{"compound": "AlI3 on Al/Ir-terminated IrAl(110) at an initial Al adatom coverage of 3.9 × 10¹⁴ cm⁻²", "system": "1.02 nm² of surface per periodic cell", "method": "rev-vdW-DF2", "remark": "this method missed its lab check on clean surfaces; it may split as it lands", "adsorption energy (negative if bound) [eV]": -2.43, "change in adsorption energy from the clean surface (positive if weaker) [eV]": 0.82}
{"compound": "Si2H6 on Si-terminated C54 TiSi2(111) with 5.9 preadsorbed I atoms per nm²", "system": "1.36 nm² of surface per periodic cell", "method": "optB88-vdW//rev-vdW-DF2", "remark": "the same calculation in rev-vdW-DF2 missed its lab check on clean surfaces; the layer has a lower arrangement that the search missed", "adsorption energy (negative if bound) [eV]": -0.50}
{"compound": "Rh(acac)(cod) adsorbed on Rh(211) precovered with 7.9 NH per nm²", "system": "1.78 nm² cell, acac: acetylacetonate, cod: 1,5-cyclooctadiene", "method": "RPBE//rev-vdW-DF2", "remark": "the same calculation in rev-vdW-DF2 missed its lab check on clean surfaces", "adsorption energy (negative if bound) [eV]": 0.47}
{"compound": "EtOH adsorbed on bare tetragonal W2N(001), of the β-Mo2N type", "system": "molecular adsorption, coverage 0.68 nm⁻²", "method": "vdW-DF2", "remark": "the same calculation in r2SCAN+rVV10 missed its lab check; the surface is metastable, as it has a lower form", "adsorption energy (negative if bound) [eV]": -1.03}
{"compound": "aniline adsorbed on fluorinated rutile GeO2(110), with 5.6 terminal F and 5.6 bridging F per nm²", "system": "coverage 0.93 per nm², intact", "method": "r2SCAN+rVV10", "remark": "not checked against measurements; the gap nearly closes, so it's sensitive to the cell and method; depends on the slab's thickness", "adsorption energy (negative if bound) [eV]": -0.96}
{"compound": "surface-bound CH3Br on silicon-terminated Mo5Si3(110)", "method": "optB88-vdW//rev-vdW-DF2", "remark": "the same calculation in rev-vdW-DF2 missed its lab check", "adsorption energy (negative if bound) [eV]": -0.62, "formation energy (against CH4(g), HBr(g) and H2(g)) [eV]": 0.12}
{"compound": "Zr(NEtMe)4 adsorbed on Ge(100)-(2×1), with one H on each dimer atom", "system": "molecular adsorption, coverage 0.39 nm⁻²", "method": "rev-vdW-DF2//r2SCAN+rVV10", "remark": "not checked against measurements", "adsorption energy (negative if bound) [eV]": -0.64}
{"compound": "Ir(MeCp)(cod) adsorbed on Ir(111) precovered with 7.4 O per nm²", "system": "1.61 nm² cell, cod: 1,5-cyclooctadiene", "method": "optB88-vdW//rev-vdW-DF2", "remark": "the same calculation in rev-vdW-DF2 missed its lab check on clean surfaces; includes a transfer of charge that depends on the cell, and is probably overstated", "adsorption energy (negative if bound) [eV]": -1.52}
{"compound": "atomic I adsorbed on Co/Si-terminated CoSi(100) precovered with 2.6 acac per nm²", "system": "1.56 nm² cell, acac: acetylacetonate", "method": "rev-vdW-DF2", "remark": "this method missed its lab check on clean surfaces; the layer rearranges into a higher form than its reference, and a lower one may exist", "adsorption energy (negative if bound) [eV]": -2.24}
{"compound": "SiCl4 adsorbate on a tetragonal WSi2(112) slab with Si termination and a pre-existing Br adlayer of 6.4 atoms nm⁻²", "system": "1.24 nm² of surface per periodic cell", "method": "rev-vdW-DF2", "remark": "this method missed its lab check on clean surfaces; the surface itself rearranges; the layer rearranges into a lower form than its reference; the layer has a lower arrangement that the search missed", "adsorption energy (negative if bound) [eV]": -0.26, "change in adsorption energy from the clean surface (positive if weaker) [eV]": 0.15}
{"compound": "N2H4 on F/Mo(321) at an F precoverage of 10.8 atoms/nm²", "system": "1.11 nm² of surface per periodic cell", "method": "rev-vdW-DF2", "remark": "this method missed its lab check on clean surfaces; the layer rearranges into a higher form than its reference, and a lower one may exist", "adsorption energy (negative if bound) [eV]": -1.39, "change in adsorption energy from the clean surface (positive if weaker) [eV]": 0.49}
{"compound": "CH3 adsorbed on Al/Sc-terminated Al3Sc(111) precovered with 2.5 (MeCp) per nm²", "system": "2.03 nm² of surface per periodic cell", "method": "RPBE//rev-vdW-DF2", "remark": "the same calculation in rev-vdW-DF2 missed its lab check on clean surfaces; the surface itself rearranges; may include a further rebuilding of the surface", "adsorption energy (negative if bound) [eV]": -1.20}
{"compound": "EtSH adsorbed on bare tetragonal SrTiO3(001), SrO-ended", "system": "molecular adsorption, coverage 0.83 nm⁻²", "method": "ωB97M-V//r2SCAN+rVV10", "remark": "not checked against measurements; the real surface's reconstruction is left out; at best metastable, as a reacted form is lower in r2SCAN+rVV10", "adsorption energy (negative if bound) [eV]": -0.66}
{"compound": "RuCp2 adsorbed on InP(100)-(2×2), ending in P dimers with one H each", "system": "molecular adsorption, coverage 0.72 nm⁻²", "method": "ωB97M-V//r2SCAN+rVV10", "remark": "not checked against measurements", "adsorption energy (negative if bound) [eV]": -0.77}
{"compound": "SiH(CH3)3 adsorbed on Ru(0001) precovered with 1.3 hfac per nm²", "system": "1.59 nm² cell, hfac: hexafluoroacetylacetonate", "method": "RPBE//rev-vdW-DF2", "remark": "the same calculation in rev-vdW-DF2 missed its lab check on clean surfaces; an adsorbed state may be short-lived; it may split as it lands", "adsorption energy (negative if bound) [eV]": 0.13}
{"compound": "SiHCl3(ads) on freestanding ML-WSe2", "system": "molecular adsorption, coverage 0.66 nm⁻²", "method": "HSE06-D3//r2SCAN+rVV10", "remark": "not checked against measurements", "adsorption energy (negative if bound) [eV]": -0.64}
{"compound": "RuCp2 adsorbed on fluorinated MgO(111), with 13.1 bridging F per nm²", "system": "molecular adsorption, coverage 1.09 nm⁻²", "method": "rev-vdW-DF2//r2SCAN+rVV10", "remark": "not checked against measurements", "adsorption energy (negative if bound) [eV]": -0.30}
{"compound": "NiCl2 on Ni(111)", "method": "rev-vdW-DF2", "remark": "this method missed its lab check", "adsorption energy (negative if bound) [eV]": -3.18, "formation energy (against Ni(s), HCl(g) and H2(g)) [eV]": -1.75}
{"compound": "TaCl5 on the chlorinated (-111) surface of monoclinic HfO2, carrying 2.3 terminal and 6.9 bridging Cl per nm²", "system": "molecular adsorption, coverage 0.76 nm⁻²", "method": "RPBE-D3//r2SCAN+rVV10", "remark": "not checked against measurements", "adsorption energy (negative if bound) [eV]": -0.53}
{"compound": "Ru(dmbd)(CO)3 adsorbed on Al-terminated RuAl(100) precovered with 14.9 Al per nm²", "system": "1.61 nm² cell, dmbd: 2,3-dimethylbutadiene", "method": "RPBE//rev-vdW-DF2", "remark": "the same calculation in rev-vdW-DF2 missed its lab check on clean surfaces; the surface itself rearranges; an adsorbed state may be short-lived; the layer is metastable", "adsorption energy (negative if bound) [eV]": 0.78, "change in adsorption energy from the clean surface (positive if weaker) [eV]": 0.53}
{"compound": "ZnEt2 adsorbed on hydroxylated rutile SnO2(110), with 4.7 terminal OH and 4.7 bridging OH per nm²", "system": "molecular adsorption, coverage 0.78 nm⁻²", "method": "r2SCAN+rVV10", "remark": "not checked against measurements; the gap nearly closes, so it's sensitive to the cell and method; depends on the slab's thickness; at best metastable, as a reacted form is lower in r2SCAN+rVV10", "adsorption energy (negative if bound) [eV]": -0.70}
{"compound": "acetylacetone (enol) adsorbed on GaN(0001), with three Cl for every four top Ga atoms", "system": "molecular adsorption, coverage 0.95 nm⁻²", "method": "RPBE-D3//r2SCAN+rVV10", "remark": "not checked against measurements; the slab has an unscreened polarization field", "adsorption energy (negative if bound) [eV]": -0.44}
{"compound": "adsorbed N2 on clean GaAs(110)", "system": "molecular adsorption, coverage 0.74 nm⁻²", "method": "rev-vdW-DF2//r2SCAN+rVV10", "remark": "the same calculation in r2SCAN+rVV10 missed its lab check", "adsorption energy (negative if bound) [eV]": -0.13}
{"compound": "AlF adsorbed on Al-terminated D023-ZrAl3(110)", "method": "r2SCAN+rVV10//rev-vdW-DF2", "remark": "the same calculation in rev-vdW-DF2 missed its lab check", "adsorption energy (negative if bound) [eV]": -2.15, "formation energy (against Al(s), HF(g) and H2(g)) [eV]": -1.70}
{"compound": "H2/Si(110):H, with each top-layer Si bonded to a single H", "system": "molecular adsorption, coverage 0.80 nm⁻²", "method": "HSE06-D3//r2SCAN+rVV10", "remark": "not checked against measurements", "adsorption energy (negative if bound) [eV]": -0.05}
{"compound": "HCOOH adsorbate on a bare hexagonal La2O3(0001) slab", "system": "molecular adsorption, coverage 0.83 nm⁻²", "method": "ωB97M-V//r2SCAN+rVV10", "remark": "at best metastable, as a reacted form is lower in r2SCAN+rVV10; a bond of the surface opens", "adsorption energy (negative if bound) [eV]": -1.11}
{"compound": "SiI2 adsorbed on the Si-terminated HfSi(210) surface (b < c < a)", "method": "r2SCAN+rVV10//rev-vdW-DF2", "remark": "the same calculation in rev-vdW-DF2 missed its lab check", "adsorption energy (negative if bound) [eV]": -3.43, "formation energy (against HI(g), SiH4(g) and H2(g)) [eV]": -3.25}
{"compound": "SiH3N(CH3)2 adsorbed on the CH3-precovered Si-terminated NbSi2(10-12) surface (7.8 CH3/nm²)", "system": "1.53 nm² of surface per periodic cell", "method": "r2SCAN+rVV10//rev-vdW-DF2", "remark": "the same calculation in rev-vdW-DF2 missed its lab check on clean surfaces; the surface itself rearranges; may include a further rebuilding of the surface", "adsorption energy (negative if bound) [eV]": -0.37}
{"compound": "Hf(NMe2)4 adsorbed on β-Si3N4(0001) with 6.0 Si-H and 6.0 NH per nm²", "system": "molecular adsorption, coverage 0.67 nm⁻²", "method": "RPBE-D3//r2SCAN+rVV10", "remark": "not checked against measurements", "adsorption energy (negative if bound) [eV]": -0.85}
{"compound": "CH3F adsorbed on Al-terminated NiAl(100)", "method": "r2SCAN+rVV10//rev-vdW-DF2", "remark": "the same calculation in rev-vdW-DF2 missed its lab check", "adsorption energy (negative if bound) [eV]": -0.52, "formation energy (against CH4(g), HF(g) and H2(g)) [eV]": 0.68}
{"compound": "HCl adsorbed on Si-terminated Mo3Si(110) precovered with 11.8 N per nm²", "system": "1.35 nm² cell", "method": "RPBE//rev-vdW-DF2", "remark": "the same calculation in rev-vdW-DF2 missed its lab check on clean surfaces; the surface itself rearranges; the layer rearranges into a lower form than its reference; an adsorbed state may be short-lived; may include a further rebuilding of the surface", "adsorption energy (negative if bound) [eV]": 0.04, "change in adsorption energy from the clean surface (positive if weaker) [eV]": -0.08}
{"compound": "SiH3CH3 adsorbed on Si-terminated CoSi2(111) precovered with 9.9 Cl per nm²", "system": "1.12 nm² cell", "method": "optB88-vdW//rev-vdW-DF2", "remark": "the same calculation in rev-vdW-DF2 missed its lab check on clean surfaces; the surface itself rearranges; the layer has a lower arrangement that the search missed; may include a further rebuilding of the surface", "adsorption energy (negative if bound) [eV]": -0.33, "change in adsorption energy from the clean surface (positive if weaker) [eV]": 0.02}